Simulation summary

HSE06 gives the point defect Na_Hf in monoclinic hafnia (P21/c, #14) (charge -2, spin 1/2, about C1 symmetry, nucleus: Hf with 7 O at 2.04 to 2.26 Å, 4.01 Å from the atom with the most spin) (remark: this charge is never the stable one; the isotropic part lacks core polarization) an isotropic ¹⁷⁷Hf hyperfine coupling a of 10.7 MHz and an axial ¹⁷⁷Hf hyperfine coupling b (A∥ = a + 2b) of 3.00 MHz.